r²SCAN gives an In-for-Zn substitution (site 2 of 2) in ordered Mg₀.₅Zn₀.₅O [C2/m, no. 12] (1/6 substitution) a lattice parameter along the a axis of 15.82 Å, a b-axis lattice constant of 3.046 Å, a c-axis length of 5.287 Å, an avg. dopant–NN distance (6 neighbors) of 2.213 Å and a relative change in mean atomic volume of 5.225 %.
r²SCAN+rVV10 predicts that NbSSe [R3m, no. 160] has a ΔHf of -1.10 eV per atom.
GGA-PBE predicts that a (111) film of Ti (about 14 Å thick, with Ta for the outermost Ti) has a mean nearest-neighbour distance of 2.888 Å, a distance between the outermost atomic planes of 11.88 Å and a first-neighbor distance from a substitutional site to the film's host atoms of 2.915 Å.
PBE+D3 predicts that a neutral vacant N site (site 2 of 4) in GeSi₂N₄ [P2₁/m, no. 11] (28-site supercell) (remark: doubtful) has a total spin magnetic moment of the cell of 0.499 μB and a largest on-site spin moment of 0.072 μB.
r²SCAN gives a neutral vacant Mo site (site 4 of 5) in ordered W₀.₃₇₅Mo₀.₆₂₅N [Pm, no. 6] (32-site supercell) a mean radial displacement of the defect's first coordination shell (positive outward) of 0.036 Å and a maximum host-atom displacement of 0.197 Å.
GGA-PBEsol predicts that an O-for-N substitution in δ′-NbN (1/18 substitution) has a lattice parameter along the a axis of 2.956 Å, a c-axis length of 5.523 Å, an avg. dopant–NN distance (6 neighbors) of 2.229 Å and a relative change in mean atomic volume of 0.239 %.
PBE+D3 predicts that a neutral vacant Cd site in zinc-blende CdSe [F4̄3m, no. 216] (32-atom host supercell, Se-rich regime) (remark: doubtful: it includes the strain energy of another functional's geometry) has a formation enthalpy of 2.43 eV.
GGA-PBE gives InGaAl2O6 [Cm] a direction-averaged hole mass mh (harmonic mean) of 2.748 m_e.